Within DFT (r2SCAN), Al2GeS4 (space group Cccm) is found to have a splitting of the top two valence bands of 0.08 eV.